Computed values

| Crystal | Space group | System | Method | Result |
|---|---|---|---|---|
| Nb<sub>4</sub>BaO<sub>11</sub> | No. 182 | - | r2SCAN shifted to the HSE06 gap | n(0) 2.27; ε<sub>∞</sub> 5.16; n(589 nm) 2.36; zero-frequency electronic birefringence Δn(0) 0.085; birefringence Δn at 589 nm 0.094; ν<sub>d</sub> 19 |
| BiCrSnO6 | P42nm | - | r2SCAN+U | hole effective mass m<sub>h</sub>* in the (001) plane 9.1 m_0; c-axis hole mass m<sub>h</sub>,c 39 m_0 |
| Sr2CuP2 | C2/m | - | r2SCAN | NN P–P separation 2.29 Å; distance between the nearest copper and phosphorus atoms 2.32 Å; distance between the nearest strontium and phosphorus atoms 3.06 Å |
| Mo4GaAlC2 | P-6m2 | - | r2SCAN | distance between the nearest molybdenum and carbon atoms 2.11 Å; distance between the nearest molybdenum and gallium atoms 2.75 Å; distance between the nearest molybdenum and aluminum atoms 2.78 Å |
| GaZn<sub>2</sub>NiLa | No. 123 | - | r2SCAN | average Bader charge of La 1.31 e; average Bader charge of Ni -0.65 e; average Bader charge of Zn -0.19 e; average Bader charge of Ga -0.29 e |
| Pr2Be2GeO7 | P-421m | - | r2SCAN | Pr 5d PDOS per atom integrated over occupied states 1.1; band center ε_5d − E<sub>VBM</sub> of occupied Pr states -2.19 eV; Ge 4s PDOS per atom integrated over occupied states 0.6; band center ε_4s − E<sub>VBM</sub> of occupied Ge states -7.19 eV; Ge 4p PDOS per atom integrated over occupied states 1.0; band center ε_4p − E<sub>VBM</sub> of occupied Ge states -4.26 eV |
| ScMgCd2 | Fm-3m | - | r2SCAN | imaginary part of the interband dielectric function at 3 eV 20; imaginary part of the interband dielectric function at 5 eV 7.3 |
| Al<sub>5</sub>Pd<sub>2</sub>Ca | No. 71 | - | r2SCAN | bulk elastic modulus 89 GPa |
| Ir<sub>4</sub>EuB<sub>4</sub> | No. 86 | 193Ir Mössbauer spectrum | r2SCAN | δ<sub>IS</sub> (Ir, rel. to Ir metal) 0.09 mm/s |
| Ga<sub>2</sub>Rh<sub>6</sub>B | No. 225 | - | r2SCAN | free-carrier plasma energy without interband screening 4.85 eV; lowest plasmon frequency 19.79 eV; quasi-static Q<sub>LSPR</sub> (−ε<sub>1</sub>/ε<sub>2</sub>) at 633 nm 0.02; solar energy absorption of an opaque layer 36 %; daylight transmission at 10 nm thickness 15 %; mean ε2 over 800–2500 nm (interband only, no Drude term) 41 |
| Rb<sub>5</sub>OBrCl<sub>2</sub> | No. 71 | - | r2SCAN+rVV10 | average electron effective mass 0.44 m_0 |
| RuPtSr<sub>2</sub>O<sub>6</sub> | No. 12 | - | r2SCAN | Pt 5d PDOS per atom integrated over occupied states 7.7; normalized first moment of the occupied Pt 5d projected density of states about E<sub>F</sub> -4.52 eV; Ru 4d PDOS per atom integrated over occupied states 5.8; normalized first moment of the occupied Ru 4d projected density of states about E<sub>F</sub> -4.25 eV; O 2p PDOS per atom integrated over occupied states 5.0; normalized first moment of the occupied O 2p projected density of states about E<sub>F</sub> -4.13 eV |